Crystal & Space group & System & Functional & Remark & Result \\
\hline
c-BAs & - & N interstitial (N_{i}), in the q = +1 charge state & HSE06 & from a small supercell, whose images affect the defect strongly; rough, as an atom is too loosely held to be harmonic & k_stretch(N–B) for the nearest B 36.6 eV/Å²; longitudinal force constant ΦL(N–As) for the 2 As atoms nearest to N 12.7 eV/Å² \\
the gas-phase dissociative ionization e⁻ + NClBr → NBr + Cl⁺ + 2 e⁻ & - & - & r²SCAN-D4//ωB97X-D3(BJ) & not checked against measurements & reaction threshold energy from thermochemistry at 0 K 15.14 eV \\
NO adlayer on Al-terminated RuAl(100) & - & in-plane cell area 1.07 nm² & rev-vdW-DF2 & the surface itself rearranges; at best metastable in rev-vdW-DF2 & work function Φ at 9.3 nm⁻² 5.52 eV; Δq_Bader per adsorbate (mean, negative for electron gain) at 9.3 nm⁻² -2.28 e; work function Φ at 10.2 nm⁻² 5.52 eV; Δq_Bader per adsorbate (mean, negative for electron gain) at 10.2 nm⁻² -2.09 e; work function Φ at 11.2 nm⁻² 5.51 eV; Δq_Bader per adsorbate (mean, negative for electron gain) at 11.2 nm⁻² -1.94 e \\
N at the Σ11 STGB (boundary plane (113), tilt axis [1-10]) in fcc Ir & - & at interstitial sites, 1.17 atoms nm⁻² of solute & r²SCAN & - & minimum N-Ir distance 1.95 Å; Bader charge qB of the N impurity -0.99 e; expansion normal to the boundary relative to the clean boundary 0.05 Å \\
wurtzite GaN & P6_3mc, hexagonal & Cu replacing Ga (CuGa), charge 0, spin 1, about Cs symmetry, nucleus: Ga with 4 N at 1.91 to 1.95 Å, 3.22 Å from the atom with the most spin, mean of 2 alike & DD-PBE0 on HSE06 geometries & - & ⁶⁹Ga quadrupolar coupling constant CQ -6.50 MHz; local spin population from Voronoi analysis -0.001 electrons \\
a-InGaZnO (In:Ga:Zn = 5:1:6) & - & O atom (bonded to 1 In and 3 Zn; 3.43 Å from the defect) at interstitial H (charge +1; as a hydroxyl; nearest metals Zn at 2.4 Å, Zn at 2.5 Å, In at 2.5 Å, Zn at 2.5 Å and Ga at 2.6 Å) & r²SCAN & such values missed their lab check; a learned potential made the glass & ¹⁷O quadrupolar coupling constant C_Q 1.79 MHz; asymmetry parameter of the nuclear quadrupole interaction 0.88 \\
amorphous Al2O3 with 7.2 OH/nm² & - & tetrakis(dimethylamido)hafnium adsorbed on a full inhibitor layer of acetic acid (bound by AcOH + OH* → C2H3O2* + H2O; 5.4 per nm²), at a gas pressure of 10 Pa, in a 1.11 nm² simulation cell & transition-state theory on HSE06-D3(BJ)//r²SCAN+rVV10 & not checked against measurements; one patch of a glass that a learned potential made; the reference layer relaxed to a lower form; the slab has a lower form; with estimated vibrations & log10 of the fractional coverage of physisorbed or chemisorbed intact molecules in equilibrium with the gas at 250 °C, not counting reactions -10.5 \\
a-InGaZnO (In:Ga:Zn = 1:4:1) & - & Zn atom (bonded to 4 O; to 5 O without the defect; 3.23 Å from the defect) at an O vacancy holding one H (charge -1; as H on metal; the missing O was bonded to 3 Ga; nearest metals Ga at 1.8 Å, Ga at 2.0 Å, Ga at 2.3 Å, In at 2.8 Å and Ga at 2.9 Å) & r²SCAN & not checked against measurements; a learned potential made the glass; metals trap two of the electrons, and in HSE06 such forms are almost never as stable as charge +1; includes a lasting rearrangement of the glass; without the cell's charged background, about 0.2 eV higher per unit of positive charge; with the core hole its sign may differ & Zn 1s BE shift (initial state only) vs. mean Zn BE of the defect-free film 0.37 eV; initial-state Zn 1s core-level shift (CLS) from the same atom's binding energy in the pristine structure 0.29 eV \\
4H-SiC(0001):H (one H on every first-layer Si) & - & Xe atom (no bond to the surface) of reacted XeF2 (split into Xe (with no bond to the surface), HF (with H from the slab, with no bond to the surface) and F (on Si)), 1.02 nm⁻² coverage & r²SCAN on r²SCAN+rVV10 geometries & other products may be lower & Bader atomic charge q(Xe) in the electronic ground state 0.01 e; Xe Bader charge (core-hole state, incl. hole charge) 0.98 e; increase in the adsorbate's Bader electron population with the core hole (an overestimate of the charge transfer) 0.05 \\
α-cristobalite SiO2(101) surface with 4.9 single silanol groups per nm² & - & O atom (in C8H19MoN2O; bonded to H and Mo; accepting an H bond from O) of the adsorbed product of the step O-Mo(NtBu)2(NMe2)* + H2O → O-Mo(NtBu)2(OH)* + HNMe2 (earlier: Mo(NtBu)2(NMe2)2 binds at O-H and loses NMe2 as HNMe2), 0.61 nm⁻² coverage & HSE06 ΔSCF on r²SCAN+rVV10 geometries & its lab check passed, but had no case like this; the product may have lower forms & binding energy Eb of the oxygen 1s level with respect to the vacuum level of the surface without adsorbates (calibrated to one measured line) 537.72 eV; XPS chemical shift of O 1s from the substrate component -0.23 eV \\
adsorbate-free Mo(110) & - & Zr atom (bonded to 3 N and 5 C) of intact adsorbed ZrCp(NMe2)3, 0.89 nm⁻² coverage & RPBE ΔSCF on r²SCAN+rVV10 geometries & not checked against measurements; less sure for a transition metal in a compound & core-level Zr 3d5/2 binding-energy shift (relative to Zr bonded to 3 N and 5 C in gaseous ZrCp(NMe2)3, after adding the adsorbate-free surface's work function) -0.59 eV \\
fluorinated rutile GeO2(110), with 5.6 terminal F and 5.6 bridging F per nm² & - & band of the skeletal bend at Ge bonded to two F and four O (mixed with the symmetric Ge-F stretch of F bonded to two Ge; 3 modes per cell), in-plane cell area of 1.1 nm² & r²SCAN+rVV10 & such values missed their lab check in r2SCAN+rVV10 & intensity-weighted harmonic frequency ΣI_iω_i/ΣI_i 541 cm⁻¹ \\